Ba₃GeO₅ [I4/mcm], (101) face | r2SCAN | surface energy: 0.7 J/m²
NbSeOF₇ [Pnma], (111) face | r2SCAN+rVV10 | surface energy: 0.2 J/m²
SiC6As2H18Cl4 [P21/c], (11-2) surface | r2SCAN+rVV10 | surface energy: 0.1 J/m²
Nb3Si [I-4], (310) surface | r2SCAN | surface energy: 2.4 J/m²
B2 RuAl, (100) face | r2SCAN | surface energy: 2.8 J/m²
InSb3Se6 [R3m], (10-17) surface | r2SCAN+rVV10 | surface energy: 0.4 J/m²
ScTeSe₄ [C2/m], (311̄) face | r2SCAN+rVV10 | surface energy: 0.2 J/m²
Zr₃In₂N [P4₁32], (221) face | r2SCAN | surface energy: 1.4 J/m²
ScWB₄ [Immm], (103) face | r2SCAN | surface energy: 2.6 J/m²
NaCuO [I4/mmm], (001) face | r2SCAN | surface energy: 0.5 J/m²
Ti₃Mo₃B₄ [Amm2], (113) face | r2SCAN | surface energy: 3.2 J/m²
ordered MgSn₀.₅Si₀.₅P₂ [I4̄], (103) face | r2SCAN+rVV10 | surface energy: 1.1 J/m²
Be8Cd8Sn16BiP31 [P1], (011) surface | r2SCAN | surface energy: 0.8 J/m²
TiV₂C₂ [Immm], (001) face | r2SCAN | surface energy: 3.0 J/m²
Pd₅PtSi [P4/mmm], (001) face | r2SCAN | surface energy: 1.7 J/m²
chalcopyrite ZnGeSb2 [I-42d], (211) surface | r2SCAN | surface energy: 0.6 J/m²
Ta4Ni9Cu3 [Pmm2], (001) surface, no spin | PBEsol | surface energy: 2.4 J/m²
TaMo₂ [I4/mmm], (112) face | r2SCAN+rVV10 | surface energy: 3.7 J/m²
2H-BaNiO3 [P63/mmc], (30-31) surface, no spin | r2SCAN (remark: may be polar) | surface energy: 1.1 J/m²
Hf2Ti3N4 [P-3m1], (10-13) surface | r2SCAN+rVV10 | surface energy: 2.0 J/m²
Cs₆MgO₄ [P6₃mc], (213̄0) face | r2SCAN+rVV10 (remark: perhaps lowered by a distortion) | surface energy: 0.2 J/m²
LaNiIn [P6̄2m], (101̄0) face, spin-restricted | r2SCAN | surface energy: 1.1 J/m²
YNiPb [P63mc], (10-13) surface, no spin | r2SCAN | surface energy: 1.1 J/m²
NaSr₂Pd [C2/m], (001) face | r2SCAN | surface energy: 0.2 J/m²
ordered Ba₀.₅Ca₀.₅MgPF [P4/nmm], (001) face | r2SCAN (remark: may be polar) | surface energy: 0.9 J/m²
CaLaGa₃OS₆ [Cmm2], (131) face | r2SCAN | surface energy: 0.7 J/m²
Ca₅Si₃ [I4/mcm], (112) face | PBEsol | surface energy: 0.8 J/m²
NaLi₂In₆ [Immm], (112) face | r2SCAN | surface energy: 0.5 J/m²
Bi₂AlS₄Br [Pm], (100) face | r2SCAN+D4 | surface energy: 0.3 J/m²
LiPdSi [P6₃/mmc], (101̄0) face | r2SCAN | surface energy: 0.9 J/m²
LiPN2 [I-42d], (101) surface | r2SCAN+rVV10 (remark: may be polar) | surface energy: 2.6 J/m²
KTeF5 [Pbcm], (112) surface | r2SCAN+rVV10 | surface energy: 0.3 J/m²